Within HSE, La on Zr's site next to N on O's site in ZrSiO4 (I41/amd) (charge 0, spin 1, about Cs symmetry) (remark: such values missed their lab check; the ground state is unsure; not corrected for spin contamination) is found to have a zero-field splitting D (spin-spin part only) of 45452 MHz and a size of the zero-field splitting E (spin-spin part only) of 331 MHz.
The recoil ejection of Si from the surface of a-SiO2 with an areal Si-CH3 density of 4.1 per nm² (1.45 nm² slab at 0 K, Si launched along the outward normal from 5.60 Å below the top atom, 4 bonds to substrate O) was studied in r2SCAN molecular dynamics (remark: not checked against measurements; it probably has to squeeze past another atom; a learned potential made the glass; from the kinematics of one elastic head-on hit from behind, so not a sputtering threshold), where its minimum He ion energy to give the threshold recoil equals 62.9 eV, its minimum Ne ion energy to give the threshold recoil equals 28.2 eV, its minimum Ar ion energy to give the threshold recoil equals 28.3 eV, its minimum Kr ion energy to give the threshold recoil equals 36.5 eV, its minimum Xe ion energy to give the threshold recoil equals 47.3 eV and its minimum electron energy to give the threshold recoil equals 277 keV.
Within TASK, O_i near the Al2O3/Al0.25Ga0.75N(0001) interface (0.9 Å into the amorphous Al2O3 from interface 1, the Ga face, (0001), of Al0.25Ga0.75N against Al2O3, bonded to 3 Al at charge +1, bonded to 3 Al at charge -2) (remark: one site in one model; the defect moves or rebonds away from this site; its depth differs with its charge; the same calculation in HSE06 missed its lab check) is found to have an effective correlation energy U (charge 0) of 1.20 eV.
Interstitial P in monoclinic As2Se3 (P21/c) was studied in DD-RSH-CAM (remark: a lower state may be missing; this method missed its lab check), where its transition level below conduction band (-1/-3) equals 0.30 eV.
an individual Co atom on the (111) surface of Al was studied in r2SCAN+rVV10 (remark: this method missed its lab check on metal adatoms; functionals disagree on its spin; one such structure, met by chance), where its adsorption energy from the free atom, once it has entered or rearranged the surface equals -4.755 eV.
the Langmuir–Hinshelwood step ZrCpCl3* + AlH2* → ZrCpCl2* + AlH2Cl* on D0_23-type ZrAl3(110) with Al termination was studied in harmonic transition-state theory on r2SCAN+rVV10//rev-vdW-DF2 (remark: the same calculation in rev-vdW-DF2 missed its lab check on barriers; the barrier may be too low, as DFT didn't follow the whole path), where its log10 of the forward rate constant in s⁻¹ (200 °C, per site at unit coverages) equals 9.1, its log10 of the forward rate constant in s⁻¹ (300 °C, per site at unit coverages) equals 9.7, its log10 of the forward rate constant in s⁻¹ (400 °C, per site at unit coverages) equals 10.1 and its log10 of the backward rate constant in s⁻¹ (300 °C, per site at unit coverages) equals 3.5.
interstitial H near the interface of amorphous La2O3 on amorphous SiO2 (4.0 Å into the amorphous La2O3 from interface 1, bonded to 1 La + 1 O at charge +1, bonded to 3 La at charge -1) was studied in HSE (remark: one site in one model; shallow levels aren't counted; includes a wider rearrangement of the stack), where its stable charge with the Fermi level at the VBM of amorphous La2O3 equals 1 e and its stable charge with the Fermi level at the CBM of amorphous La2O3 equals -1 e.
Within ωB97X-D3(BJ), the pre-reaction complex of the gas-phase oxidative addition Ru(CO)3 + H2S → RuH(SH)(CO)3 (S = 0) is found to have an entropy at 298 K and 1 bar relative to the separated reactants of -148.4 J/(mol K) and a total Hirshfeld charge on the first reactant's atoms of -0.23 e.
Within r2SCAN+rVV10, CH4 at the mono-H-terminated Ge(110) surface, one H per topmost Ge (coverage 0.74 × 10¹⁴ cm⁻², molecular state) is found to have a deformation energy of the surface of 0.00 eV, a deformation energy of the adsorbate of 0.00 eV, an interaction energy of the deformed adsorbate and surface of -0.10 eV, a nonlocal dispersion term of the adsorption energy of -0.07 eV, a zero-point energy change on adsorption of 0.02 eV and a highest harmonic wavenumber of the adsorbate of 3145 cm-1.
the reaction Ru(acac)2(CO)* → Ru(acac)(CO)* + acac* on Al/Ru-terminated RuAl(110) (acac: acetylacetonate) was studied in RPBE//rev-vdW-DF2 (remark: this method puts whole depositions too far uphill), where its reaction energy (each species adsorbed separately) equals -0.52 eV.
C at an interstitial site (C_i) in zincite (ZnO) (net charge +1, 1 unpaired e⁻, 1E20 defects/cc, free-carrier scattering omitted) was studied in HSE06 (partly with r2SCAN force constants) + T-matrix and Boltzmann transport (remark: the same calculation in r2SCAN missed its lab check on dopants that give free carriers; the defect's scattering is probably a little low; leaves out scattering by the defect's spin or reorientation; from a small supercell, whose images affect the defect strongly; the longest shear waves are probably too slow; rough, as an atom is too loosely held to be harmonic), where its mean phonon-defect scattering rate (0.5 THz) equals 0.071 ns⁻¹ and its mean phonon-defect scattering rate (1 THz) equals 0.80 ns⁻¹.
Within r²SCAN, a S–Ti defect pair (SC–TiSi) in 4H-SiC (P63mc, #186) (4H stacking, q = +2, on lattice sites C (4 × Si, d = 1.89 Å) and Si (4 × C, d = 1.88–1.89 Å)) (remark: such values missed their lab check) is found to have an initial-state C 1s binding-energy shift from the perfect crystal (mean over 3 atoms 2.3 Å from the defect's centre) of 0.46 eV, an initial-state Si 2p binding-energy shift from the perfect crystal (mean over 3 atoms 2.9 Å from the defect's centre) of 1.26 eV, an initial-state C 1s binding-energy shift from the perfect crystal (mean over 4 atoms 3.4 Å from the defect's centre) of 0.83 eV, an initial-state C 1s binding-energy shift from the perfect crystal (one atom 3.5 Å from the defect's centre) of 1.78 eV, an initial-state Si 2p binding-energy shift from the perfect crystal (mean over 3 atoms 3.6 Å from the defect's centre) of 0.83 eV and an initial-state C 1s binding-energy shift from the perfect crystal (mean over 3 atoms 4.3 Å from the defect's centre) of 0.87 eV.